DFT results

monoclinic ZrO2 (space group P21/c), La on Zr's site next to N on O's site, charge +3, spin 1/2, on the O site with 3 Zr at a mean 2.09 Å, about C1 symmetry, nucleus: Zr with 7 O at 2.04 to 2.44 Å, 3.41 Å from the atom with the most spin by HSE06 hybrid DFT (remark: the isotropic part lacks core polarization) → ⁹¹Zr dipolar hyperfine term T (A∥ = a_iso + 2T) -1.59 MHz